## Ag6F12Te (R-3, rhombohedral)
DFT (r2SCAN) results
ħω_p: 0.73 eV
v_F,rms: 0.92 ×10⁵ m/s
bulk resistivity × electron mean free path: 93.7 ×10⁻¹⁶ Ω m²
current spin polarisation P: -100 %

## Ag5Ca4La (P4/mmm, tetragonal)
DFT (r2SCAN) results
ħω_p: 4.51 eV
v_F,rms: 5.02 ×10⁵ m/s
bulk resistivity × electron mean free path: 13.6 ×10⁻¹⁶ Ω m²
ω_p,min: 3.85 eV
maximum plasma frequency: 4.81 eV
ρλ along the most favorable axis: 11.8 ×10⁻¹⁶ Ω m²

## Ag9Ca2La (R-3m, rhombohedral)
DFT (r2SCAN) results
ħω_p: 3.70 eV
v_F,rms: 4.47 ×10⁵ m/s
bulk resistivity × electron mean free path: 18.2 ×10⁻¹⁶ Ω m²
ω_p,min: 3.48 eV
maximum plasma frequency: 4.11 eV
ρλ along the most favorable axis: 15.9 ×10⁻¹⁶ Ω m²

## BIr3Mg3Zn2 (P-62m, hexagonal)
DFT (r2SCAN) results
ħω_p: 3.66 eV
v_F,rms: 6.46 ×10⁵ m/s
bulk resistivity × electron mean free path: 24.7 ×10⁻¹⁶ Ω m²
ω_p,min: 3.43 eV
maximum plasma frequency: 4.09 eV
ρλ along the most favorable axis: 18.0 ×10⁻¹⁶ Ω m²

## rutile osmium dioxide
DFT (r2SCAN) results
ħω_p: 3.44 eV
v_F,rms: 3.71 ×10⁵ m/s
bulk resistivity × electron mean free path: 16.8 ×10⁻¹⁶ Ω m²
ω_p,min: 3.19 eV
maximum plasma frequency: 3.56 eV
ρλ along the most favorable axis: 15.8 ×10⁻¹⁶ Ω m²

## GeTe (P3m1)
r2SCAN+rVV10 results
ħω_p: 1.33 eV
v_F,rms: 4.47 ×10⁵ m/s
bulk resistivity × electron mean free path: 128 ×10⁻¹⁶ Ω m²
ω_p,min: 1.28 eV
maximum plasma frequency: 1.41 eV
ρλ along the most favorable axis: 115 ×10⁻¹⁶ Ω m²

## Ag2InSe3 (Cc, monoclinic)
r2SCAN+rVV10 results
ħω_p: 2.36 eV
v_F,rms: 3.34 ×10⁵ m/s
bulk resistivity × electron mean free path: 31.8 ×10⁻¹⁶ Ω m²
ω_p,min: 2.01 eV
maximum plasma frequency: 2.78 eV
ρλ along the most favorable axis: 22.6 ×10⁻¹⁶ Ω m²

## Ir6Ni2Ru3 (P-1, triclinic)
DFT (r2SCAN) results
ħω_p: 4.32 eV
v_F,rms: 3.04 ×10⁵ m/s
bulk resistivity × electron mean free path: 8.92 ×10⁻¹⁶ Ω m²
ω_p,min: 3.97 eV
maximum plasma frequency: 4.60 eV
ρλ along the most favorable axis: 7.96 ×10⁻¹⁶ Ω m²

## In4Pt2Y5 (Pbam, orthorhombic)
DFT (r2SCAN) results
ħω_p: 2.99 eV
v_F,rms: 3.86 ×10⁵ m/s
bulk resistivity × electron mean free path: 23.8 ×10⁻¹⁶ Ω m²
ω_p,min: 1.77 eV
maximum plasma frequency: 4.25 eV
ρλ along the most favorable axis: 13.8 ×10⁻¹⁶ Ω m²

## AgPd4Sc5 (P4/mmm, tetragonal)
DFT (r2SCAN) results
ħω_p: 5.74 eV
v_F,rms: 5.91 ×10⁵ m/s
bulk resistivity × electron mean free path: 9.15 ×10⁻¹⁶ Ω m²
ω_p,min: 5.06 eV
maximum plasma frequency: 6.05 eV
ρλ along the most favorable axis: 8.54 ×10⁻¹⁶ Ω m²

## Mn3RbSb5 (P6/mmm, hexagonal)
r2SCAN+rVV10 results
ħω_p: 3.64 eV
v_F,rms: 5.80 ×10⁵ m/s
bulk resistivity × electron mean free path: 23.6 ×10⁻¹⁶ Ω m²
ω_p,min: 0.37 eV
maximum plasma frequency: 4.45 eV
ρλ along the most favorable axis: 15.8 ×10⁻¹⁶ Ω m²

## BaCaAl4 (P-3m1)
DFT (r2SCAN) results
ħω_p: 4.10 eV
v_F,rms: 5.50 ×10⁵ m/s
bulk resistivity × electron mean free path: 17.3 ×10⁻¹⁶ Ω m²
ω_p,min: 3.35 eV
maximum plasma frequency: 4.43 eV
ρλ along the most favorable axis: 15.1 ×10⁻¹⁶ Ω m²

## HfRuSn (Pnma, orthorhombic)
DFT (r2SCAN) results
ħω_p: 1.18 eV
v_F,rms: 2.41 ×10⁵ m/s
bulk resistivity × electron mean free path: 96.7 ×10⁻¹⁶ Ω m²
ω_p,min: 1.01 eV
maximum plasma frequency: 1.29 eV
ρλ along the most favorable axis: 87.1 ×10⁻¹⁶ Ω m²

## Ba2GeSe (Cmcm, orthorhombic)
r2SCAN+rVV10 results
ħω_p: 1.60 eV
v_F,rms: 3.93 ×10⁵ m/s
bulk resistivity × electron mean free path: 92.0 ×10⁻¹⁶ Ω m²
ω_p,min: 0.50 eV
maximum plasma frequency: 2.24 eV
ρλ along the most favorable axis: 51.9 ×10⁻¹⁶ Ω m²

## Hf3Ga4 (Cmcm)
DFT (r2SCAN) results
ħω_p: 3.53 eV
v_F,rms: 4.46 ×10⁵ m/s
bulk resistivity × electron mean free path: 18.5 ×10⁻¹⁶ Ω m²
ω_p,min: 3.46 eV
maximum plasma frequency: 3.60 eV
ρλ along the most favorable axis: 17.4 ×10⁻¹⁶ Ω m²

## Mo2Ni5Pt5 (C2/m, monoclinic)
DFT (r2SCAN) results
ħω_p: 2.48 eV
v_F,rms: 1.94 ×10⁵ m/s
bulk resistivity × electron mean free path: 17.6 ×10⁻¹⁶ Ω m²
ω_p,min: 2.19 eV
maximum plasma frequency: 2.64 eV
ρλ along the most favorable axis: 15.9 ×10⁻¹⁶ Ω m²

## Al3CuNi6 (P21/m, monoclinic)
DFT (r2SCAN) results
ħω_p: 3.70 eV
v_F,rms: 3.35 ×10⁵ m/s
bulk resistivity × electron mean free path: 13.0 ×10⁻¹⁶ Ω m²
ω_p,min: 2.92 eV
maximum plasma frequency: 4.42 eV
ρλ along the most favorable axis: 9.14 ×10⁻¹⁶ Ω m²

## Ba3Rh4Sn4 (I-43m, cubic)
DFT (r2SCAN) results
ħω_p: 2.09 eV
v_F,rms: 2.97 ×10⁵ m/s
bulk resistivity × electron mean free path: 38.0 ×10⁻¹⁶ Ω m²

## InNbNi4 (Cmcm, orthorhombic)
DFT (r2SCAN) results
ħω_p: 3.10 eV
v_F,rms: 4.27 ×10⁵ m/s
bulk resistivity × electron mean free path: 23.2 ×10⁻¹⁶ Ω m²
ω_p,min: 2.35 eV
maximum plasma frequency: 3.71 eV
ρλ along the most favorable axis: 16.4 ×10⁻¹⁶ Ω m²

## AsC2InTa4 (P-6m2, hexagonal)
DFT (r2SCAN) results
ħω_p: 4.54 eV
v_F,rms: 5.39 ×10⁵ m/s
bulk resistivity × electron mean free path: 14.5 ×10⁻¹⁶ Ω m²
ω_p,min: 2.74 eV
maximum plasma frequency: 5.21 eV
ρλ along the most favorable axis: 11.4 ×10⁻¹⁶ Ω m²

## CuIn5LaNi (Imm2, orthorhombic)
DFT (r2SCAN) results
ħω_p: 4.04 eV
v_F,rms: 6.01 ×10⁵ m/s
bulk resistivity × electron mean free path: 19.6 ×10⁻¹⁶ Ω m²
ω_p,min: 3.56 eV
maximum plasma frequency: 4.58 eV
ρλ along the most favorable axis: 16.0 ×10⁻¹⁶ Ω m²

## FePt5 (Amm2)
DFT (r2SCAN) results
ħω_p: 5.64 eV
v_F,rms: 4.70 ×10⁵ m/s
bulk resistivity × electron mean free path: 8.34 ×10⁻¹⁶ Ω m²
ω_p,min: 4.40 eV
maximum plasma frequency: 7.20 eV
ρλ along the most favorable axis: 5.06 ×10⁻¹⁶ Ω m²

## AlMgRh2 (Fm-3m, cubic)
DFT (r2SCAN) results
ħω_p: 6.30 eV
v_F,rms: 8.82 ×10⁵ m/s
bulk resistivity × electron mean free path: 11.1 ×10⁻¹⁶ Ω m²

## NiS2Se3Y6 (C2/m, monoclinic)
DFT (r2SCAN) results
ħω_p: 1.73 eV
v_F,rms: 3.01 ×10⁵ m/s
bulk resistivity × electron mean free path: 52.0 ×10⁻¹⁶ Ω m²
ω_p,min: 1.60 eV
maximum plasma frequency: 1.94 eV
ρλ along the most favorable axis: 41.1 ×10⁻¹⁶ Ω m²